Calculated properties

We ran DFT-HSE06 on Sn on Ga's site in wurtzite GaN (P63mc) (charge +1) and found that its on-site force constant of Sn (softest direction) is 25.0 eV/Å², its on-site force constant of Sn (intermediate direction) is 27.1 eV/Å² and its on-site force constant of Sn (stiffest direction) is 27.1 eV/Å².
When the Sn_B defect in zinc-blende boron arsenide (charge +1) is calculated with DFT-PBEsol (remark: from a small supercell, whose images affect the defect strongly), the on-site force constant of Sn (in any direction) is 18.8 eV/Å².
We ran DFT-r2SCAN on Sn on P's site in zinc-blende AlP (F-43m) (charge -1) and found that its on-site force constant of Sn (in any direction) is 12.5 eV/Å².
We ran DFT-HSE06 on Sn on Zn's site in ZnInGaO4 (R3m) (ordered model, charge +2) (remark: its small supercell probably lowers the symmetry) and found that its on-site force constant of Sn (softest direction) is 26.3 eV/Å², its on-site force constant of Sn (intermediate direction) is 30.4 eV/Å² and its on-site force constant of Sn (stiffest direction) is 30.4 eV/Å².
When the Sn_C defect in 4H-silicon carbide (P6_3mc) (4H polytype, hexagonal (h) C site, charge +1, 1 unpaired electron) is calculated with DFT-HSE06 (remark: rough, as its electronic state depends on the k-points), the on-site force constant of Sn (softest direction) is 19.0 eV/Å², the on-site force constant of Sn (intermediate direction) is 24.8 eV/Å² and the on-site force constant of Sn (stiffest direction) is 27.0 eV/Å².
We ran DFT-HSE06 on the Sn_P defect in gallium phosphide (GaP) (charge -1) and found that its on-site force constant of Sn (in any direction) is 13.9 eV/Å².
We ran DFT-PBEsol on the Sn_Hf defect in baddeleyite-type hafnia (charge -2) and found that its on-site force constant of Sn (softest direction) is 10.4 eV/Å², its on-site force constant of Sn (intermediate direction) is 12.7 eV/Å² and its on-site force constant of Sn (stiffest direction) is 14.1 eV/Å².
We ran DFT-HSE06 on Sn on Zn's site in zinc-blende ZnSe (F-43m) (charge +2) and found that its on-site force constant of Sn (in any direction) is 12.2 eV/Å².
When the Sn_Al defect in alpha-aluminum oxide (charge +1) is calculated with DFT-PBEsol, the on-site force constant of Sn (softest direction) is 28.7 eV/Å², the on-site force constant of Sn (intermediate direction) is 35.7 eV/Å² and the on-site force constant of Sn (stiffest direction) is 35.7 eV/Å².
We ran DFT-HSE06 on Sn on B's site in zinc-blende BP (F-43m) (charge +1) (remark: from a small supercell, whose images affect the defect strongly) and found that its on-site force constant of Sn (in any direction) is 23.4 eV/Å².
When the Sn_Al defect in aluminum antimonide (AlSb) (charge +1) is calculated with DFT-r2SCAN, the on-site force constant of Sn (in any direction) is 9.0 eV/Å².
When the Sn_Ge defect in tetragonal germania (neutral) is calculated with DFT-PBEsol, the on-site force constant of Sn (softest direction) is 22.9 eV/Å², the on-site force constant of Sn (intermediate direction) is 28.5 eV/Å² and the on-site force constant of Sn (stiffest direction) is 41.9 eV/Å².
We ran DFT-HSE06 on rutile tin dioxide and found that its on-site force constant of Sn (softest direction) is 20.4 eV/Å², its on-site force constant of Sn (intermediate direction) is 24.5 eV/Å² and its on-site force constant of Sn (stiffest direction) is 33.9 eV/Å².